Calculated properties

the aqueous cleavage of the Si-H bond of SiH(CH3)2-H (a cluster model of hydrogen-rich SiC or SiCO) by F⁻ (3 further explicit waters, etchant at 1 mol/L, associative path) was studied in r2SCAN-D4/SMD//B3LYP-D4 (remark: this method missed its lab check; a structure keeps a stray imaginary mode), where its Gibbs energy of the first intermediate relative to the separated reactants (adduct, 25 °C) equals 83.9 kJ/mol. Si-Si bond cleavage in SiF$_3$-SiH$_2$SiH$_3$ (a cluster model of silicon) by F⁻ in aqueous solution (extra explicit waters: 3, etchant: 1 M, mechanism: associative) was studied in r2SCAN-D4/SMD//B3LYP-D4 (remark: this method missed its lab check), where its Gibbs energy of the first intermediate relative to the separated reactants (adduct, 25 °C) equals -28.1 kJ/mol, its Gibbs energy of the second transition state relative to the separated reactants (Si-O forms, 25 °C) equals -6.5 kJ/mol, its Gibbs energy of the second intermediate relative to the separated reactants (adduct, 25 °C) equals -14.3 kJ/mol, its Gibbs energy of the third transition state relative to the separated reactants (Si-Si breaks, 25 °C) equals 34.2 kJ/mol, its Gibbs energy of the third intermediate relative to the separated reactants (with the bond broken and a new group on the center, 25 °C) equals 7.9 kJ/mol and its Gibbs energy of the fourth transition state relative to the separated reactants (2 H transfers, 25 °C) equals 7.1 kJ/mol. Within r2SCAN-D4/SMD//B3LYP-D4, the aqueous MoO$_2$(OH)-OMoO$_2$OH + H$_2$PO$_4$⁻ reaction (Mo–O cleavage, MoO$_3$ cluster model) (with 3 extra explicit water molecules and 1 M etchant, route where the new group first attaches to the metal) (remark: this method missed its lab check; includes the metal's uptake of water; the metal may hold too few waters; forms with a further bridge, which can be much lower, were left out) is found to have a Gibbs energy of the first intermediate relative to the separated reactants (with the bond whole and a new group other than water on the metal, 25 °C) of -54.0 kJ/mol, a Gibbs energy of the second transition state relative to the separated reactants (H transfer, 25 °C) of -25.5 kJ/mol, a Gibbs energy of the second intermediate relative to the separated reactants (with the bond whole and a new group other than water on the metal, 25 °C) of -39.2 kJ/mol and a Gibbs energy of the third transition state relative to the separated reactants (Mo-O breaks, 25 °C) of -16.8 kJ/mol. the Si-Si bond-breaking attack of NH$_2$O⁻(aq) on the Si(SiH$_3$)$_2$F-SiH$_3$ cluster model of silicon (extra explicit waters: 3, etchant: 1 M, mechanism: associative) was studied in LC-ωPBE-D3(BJ)/SMD//B3LYP-D4 (remark: this method missed its lab check), where its Gibbs energy of the first intermediate relative to the separated reactants (adduct, 25 °C) equals -18.7 kJ/mol, its Gibbs energy of the second transition state relative to the separated reactants (Si-O forms, 25 °C) equals 11.7 kJ/mol, its Gibbs energy of the second intermediate relative to the separated reactants (adduct, 25 °C) equals 7.1 kJ/mol, its Gibbs energy of the third transition state relative to the separated reactants (Si-Si breaks, 25 °C) equals 44.2 kJ/mol, its Gibbs energy of the third intermediate relative to the separated reactants (with the bond broken and a new group on the center, 25 °C) equals 9.5 kJ/mol and its Gibbs energy of the fourth transition state relative to the separated reactants (H transfer, 25 °C) equals 8.3 kJ/mol. Within r2SCAN-D4/SMD//B3LYP-D4, the aqueous cleavage of the Si-Si bond of SiF2-Si on an edge of a ten-atom cage cut from silicon and capped with H, as on a (100) face (a cluster model of silicon) by NH2O⁻ (3 further explicit waters, etchant at 1 mol/L, associative path) (remark: this method missed its lab check) is found to have a Gibbs energy of the first intermediate relative to the separated reactants (adduct, 25 °C) of -43.8 kJ/mol, a Gibbs energy of the second transition state relative to the separated reactants (Si-O forms, 25 °C) of -12.0 kJ/mol, a Gibbs energy of the second intermediate relative to the separated reactants (adduct, 25 °C) of -21.9 kJ/mol, a Gibbs energy of the third intermediate relative to the separated reactants (adduct, 25 °C) of -46.8 kJ/mol, a Gibbs energy of the fourth intermediate relative to the separated reactants (with the bond broken and a new group on the center, 25 °C) of -55.6 kJ/mol and a Gibbs energy of the fifth transition state relative to the separated reactants (H transfer, 25 °C) of -60.7 kJ/mol. the aqueous cleavage of the Ge-O bond of Ge(OH)3-OGe(OH)3 (a cluster model of GeO2) by HF2⁻ (3 further explicit waters, etchant at 1 mol/L, associative path) was studied in LC-ωPBE-D3(BJ)/SMD//B3LYP-D4 (remark: this method missed its lab check), where its Gibbs energy of the first intermediate relative to the separated reactants (adduct, 25 °C) equals 5.7 kJ/mol. B-N bond hydrolysis (aq) of the BN cluster model B(OH)$_2$-NHBH$_2$ (3 additional explicit water molecules, pure water, associative mechanism) was studied in ωB97M-V/SMD//B3LYP-D4 (remark: this method missed its lab check; a structure keeps a stray imaginary mode), where its Gibbs energy of the first intermediate relative to the separated reactants (adduct, 25 °C) equals 43.3 kJ/mol. Within r2SCAN-D4/SMD//B3LYP-D4, H$_3$PO$_4$-assisted hydrolysis of the Si–N bond in the silicon nitride cluster model Si(NHSiH$_3$)F$_2$-NHSiH$_3$ in aqueous solution (extra explicit waters: 3, etchant: 1 M, mechanism: associative) (remark: this method missed its lab check) is found to have a Gibbs energy of the first intermediate relative to the separated reactants (adduct, 25 °C) of 16.4 kJ/mol. the aqueous-phase oxidation of In(OH)$_2$(H$_2$O)-AsH$_2$ (a model cluster for InAs) with Cl$_2$ at the In-As bond (stepwise oxidation mechanism, 3 additional explicit waters, etchant concentration 1 mol/L) was studied in LC-ωPBE-D3(BJ)/SMD//B3LYP-D4 (remark: this method missed its lab check; includes the metal's uptake of water; the metal may hold too few waters), where its Gibbs energy of the first intermediate relative to the separated reactants (with the bond whole and a new group other than water on the metal after the oxidant has split, 25 °C) equals -269.6 kJ/mol and its Gibbs energy of the second intermediate relative to the separated reactants (with the bond whole and a new group other than water on the metal after the oxidant has split, 25 °C) equals -263.2 kJ/mol. the aqueous cleavage of the Hf-N bond of Hf(NH2)3-NHHf(NH2)3 (a cluster model of a nitrogen-rich nitride of Hf) by F⁻ (with 3 extra explicit water molecules and 1 M etchant, route where the new group first attaches to the metal) was studied in r2SCAN-D4/SMD//B3LYP-D4 (remark: this method missed its lab check; includes the metal's uptake of water; the metal may hold too few waters; forms with a further bridge, which can be much lower, were left out), where its Gibbs energy of the first intermediate relative to the separated reactants (with the bond whole and a new group other than water on the metal, 25 °C) equals -329.7 kJ/mol, its Gibbs energy of the second transition state relative to the separated reactants (H transfer, 25 °C) equals -308.8 kJ/mol, its Gibbs energy of the second intermediate relative to the separated reactants (with the bond whole and a new group other than water on the metal, 25 °C) equals -308.9 kJ/mol and its Gibbs energy of the third transition state relative to the separated reactants (Hf-N breaks, 25 °C) equals -279.1 kJ/mol. the oxidation of the Ge–Si bond in Ge(OSiH$_3$)$_2$(SiH$_3$)-SiH$_3$ (a cluster model of native-oxide-covered SiGe) by aqueous H$_2$O$_2$ (stepwise oxidation mechanism, 3 additional explicit waters, etchant concentration 1 mol/L) was studied in r2SCAN-D4/SMD//B3LYP-D4 (remark: this method missed its lab check), where its Gibbs energy of the first intermediate relative to the separated reactants (with the bond whole, 25 °C) equals 67.5 kJ/mol, its Gibbs energy of the second intermediate relative to the separated reactants (with the bond broken and nothing in its place, 25 °C) equals 50.2 kJ/mol and its Gibbs energy of the third transition state relative to the separated reactants (Ge-O forms, O-O breaks and 2 H transfers, 25 °C) equals 73.8 kJ/mol. Within LC-ωPBE-D3(BJ)/SMD//B3LYP-D4, the aqueous-phase oxidation of In(OH)$_2$(H$_2$O)-SbH$_2$ (a model cluster for InSb) with Br$_2$ at the In-Sb bond (stepwise oxidation mechanism, 3 additional explicit waters, etchant concentration 1 mol/L) (remark: this method missed its lab check; includes the metal's uptake of water; the metal may hold too few waters) is found to have a Gibbs energy of the first intermediate relative to the separated reactants (with the bond whole and no new group other than water on the metal after the oxidant has split, 25 °C) of -193.2 kJ/mol, a Gibbs energy of the second intermediate relative to the separated reactants (with the bond whole and no new group other than water on the metal after the oxidant has split, 25 °C) of -212.7 kJ/mol, a Gibbs energy of the third transition state relative to the separated reactants (In-Sb breaks, 25 °C) of -182.5 kJ/mol and a Gibbs energy of the product complex relative to the separated reactants (25 °C) of -290.6 kJ/mol.